DFT results

formula, symmetry, case, method, remark, result
CaRhCoP2 (100), I-4m2, d_slab = 7.8 Å, optPBE-vdW, -, DOS near E_F (about ±0.2 eV) 0.469 states/eV per atom; maximum local spin moment 0.000 μB
laitakarite (Bi4Se2S), -, "neutral Se on the Bi site (Se_Bi) (6-fold site), pure-element reservoirs, 28-atom supercell", rVV10, -, formation energy E_f 1.6 eV
L12 Mn3Sb (111), -, d_slab = 8.7 Å, r2SCAN, -, DOS near E_F (about ±0.2 eV) 0.744 states/eV per atom; spin polarisation of the electronic states near the Fermi level -40.87 %; maximum local spin moment 3.911 μB
orthorhombic CaTiO3, Pnma, "Ta substituting for Ti, 25% Ta", PBEsol, doubtful, total spin moment m_s of the cell 0.137 μB; maximum local spin moment 0.033 μB
MgPd2Cu (110), Fm-3m, d_slab = 6.4 Å, HSE06, -, calculated energy gap 0.0 eV
Ca2BiSb, R3m, "neutral vacant Ca site (Va_Ca) (site 2 of 2), pure-element reservoirs, 32-atom supercell", r2SCAN+SOC, doubtful: it includes the strain energy of another functional's geometry, formation energy E_f 2.7 eV
CaHgI2, R-3m, "(11-20) surface, 6.6 Å film", HSEsol, -, calculated direct band gap 4.122 eV
LaFI2, P63/mmc, "sheet, 2 layers", r2SCAN+D3(BJ), -, VBM depth below vacuum 6.8 eV
ZrTiSn, -, "(001) surface slab, thickness ≈ 8 Å, indices referred to the ordered cell, Pb substituted for the outermost Sn", PBEsol, -, DOS near E_F (about ±0.2 eV) 1.456 states/eV per atom
pinchite (Hg5O4Cl2), -, -, evGW0@r2SCAN, -, calculated maximum gap around the Fermi energy 1.619 eV; calculated gap between the highest occupied and lowest unoccupied levels 1.619 eV
ordered Li3As0.5Sb0.5 (11-20), P-6m2, d_slab = 4.5 Å, r2SCAN, -, VBM depth below vacuum 3.5 eV
PtCu3, Pm-3m, "Na substituting for Pt, 1 in 8", r2SCAN, -, DOS near E_F (about ±0.4 eV) 0.360 states/eV per atom
Tl2SnF2Br3Cl, Cm, -, HSE06, doubtful: it includes the strain energy of another functional's geometry, mixing energy relative to Tl2SnF2Cl4 and Tl2SnF2Br4 in the C2/m structure -0.080 meV/atom
SrCaZnP2, Cmc21, -, SCAN+rVV10, -, directionally averaged hole effective mass (harmonic mean) 0.375 m_0
Mo2PtAl9, R3, "neutral Mo vacancy (next to 12 Al), 48-atom cell", HSE06, -, DOS near E_F (about ±0.4 eV) 0.355 states/eV per atom
TiMo5Al2, P-4m2, "neutral Al on the Ti site (Al_Ti), pure-element reservoirs, 32-atom supercell", PBEsol, -, formation energy E_f 1.0 eV